crystal & case & theory & remark & result \\
\hline
As3≡Ga• dangling bond near the HfO$_{2}$/GaAs(110) interface & 0.9 Å into GaAs from interface 1 (top (110) face of GaAs, in contact with HfO$_{2}$) & hybrid DFT (HSE06) & one site in one model; this method failed its lab check on Si and SiC & trap energy E$_{T}$ − E$_{V}$ for the +1/0 transition, with respect to the GaAs valence band 1.03 eV; trap energy E$_{T}$ − E$_{V}$ for the 0/-1 transition, with respect to the GaAs valence band 1.08 eV \\
arsenic dangling bond with two Ga back-bond neighbors near the interface between Al$_{2}$O$_{3}$ and As-terminated GaAs(001) & 0.7 Å deep in GaAs, interface 1, top As-terminated GaAs(001)/Al$_{2}$O$_{3}$ interface & hybrid DFT (HSE06) & one site in one model; this method failed its lab check on Si and SiC & trap energy E$_{T}$ − E$_{V}$ for the +1/-1 transition, with respect to the GaAs valence band 0.86 eV; energy from the +1/-1 defect transition level up to the GaAs CBM 0.39 eV; +1/-1 trap level above the valence band edge of amorphous Al$_{2}$O$_{3}$ 4.84 eV; trap level (+1/-1) below E$_{C}$ of a-Al$_{2}$O$_{3}$ 0.59 eV \\